DFT results

compound, symmetry, system, method, remark, result
BaSr3Zr2O8, No. 38, -, DFT-PBEsol, doubtful: the cell and its end members may not have kept one structure, ΔH_mix relative to Sr2ZrO4 (I4/mmm) and Ba2ZrO4 (I4/mmm) 6.550 meV/atom
L10 NiFe, No. 123, "(101)-oriented surface, slab thickness = 6.2 Å", DFT-PBE, -, mean distance to the closest neighbouring atom 2.482 Å; slab thickness between the outermost nuclei 4.040 Å; minimum interatomic distance 2.481 Å
GaSBr, No. 59, "atomically thin sheet, N = 2 layers", PBE+D3(BJ), -, E_vac − E_VBM 6.37 eV
InGaAlP3, No. 156, "neutral In on the Al site (InAl), supercell size: 24 atoms", HSE06@PBE, -, calculated widest band gap in the vicinity of the Fermi level 1.927 eV; calculated HOMO-LUMO energy gap ΔEHL 1.927 eV